{"compound": "clean Mo(110) surface", "system": "surface Mo atom (bonded to 10 Mo, and to N and Si of the adsorbate; 0.1 Å above the adsorbate-free surface's top heavy atom; one of 2 alike) beside intact adsorbed SiH2(NEt2)2, 0.65 nm⁻² coverage", "method": "r2SCAN on r2SCAN+rVV10 geometries", "remark": "at best metastable, as a reacted form is lower", "Bader charge of Mo (ground state) [e]": 0.21, "Bader charge of Mo (with the core hole, counting its charge) [e]": -0.24}